Calculated properties

NPtSr (space group P42/mmc) by r2SCAN -> resistivity times mean free path along worst axis 302 ×10⁻¹⁶ Ω m²
AlAu6Mg2Zn (space group P-1) by r2SCAN -> resistivity times mean free path along worst axis 15.2 ×10⁻¹⁶ Ω m²
AuBa2CuN (space group P4/mmm) by r²SCAN+rVV10 -> resistivity times mean free path along worst axis 21.9 ×10⁻¹⁶ Ω m²
AlCu2Se2Te (space group Cmc21) by r2SCAN -> resistivity times mean free path along worst axis 44.8 ×10⁻¹⁶ Ω m²